DFT results

## Cu2TeSe3 (Cc), (101) surface
DFT-r2SCAN results
remark: may be polar
γ_surf: 0.22 J/m^2

## (0 0 1)-oriented CdSiBi₂ surface (I4̄2d)
r²SCAN+rVV10 results
γ_surf: 0.61 J/m^2

## (1 1 0)-oriented KTl₂MoF₆ surface (Fm3̄m)
r²SCAN+U results
remark: perhaps lowered by a distortion
γ_surf: 0.23 J/m^2

## (0001)-oriented FeNb₃S₆ surface (P6₃22)
DFT-r2SCAN results
γ_surf: 0.62 J/m^2

## (1 0 4)-oriented YCu₂Ge₂ surface (I4/mmm)
DFT-PBEsol results
γ_surf: 1.24 J/m^2

## (2 1 0)-oriented inverse perovskite Nd₃InN surface
DFT-r2SCAN results
γ_surf: 1.26 J/m^2

## (1 1 1)-oriented Ti₅VFe₄ surface (P4/mmm)
DFT-r2SCAN results
γ_surf: 2.48 J/m^2

## (1 1 1)-oriented Nb₅GaSb₂ surface (I4/mcm)
DFT-r2SCAN results
γ_surf: 1.84 J/m^2